According to DFT-r2SCAN, In-site-doped In$_2$O$_3$ (Ia-3) with [As]/([As] + [In]) = 3.12% (9.5×10²⁰ cm⁻³) (periodic array of neutral dopants, site beside 6 O, at the undoped r2SCAN lattice, second-lowest competing form, moved to the site beside 6 O, site symmetry -3) (remark: not checked against measurements) has an energy relative to the preferred form with site symmetry 1 of 0.09 eV, a mean nearest-neighbor distance of As of 2.145 Å and a displacement of As from the lattice site of 0.00 Å.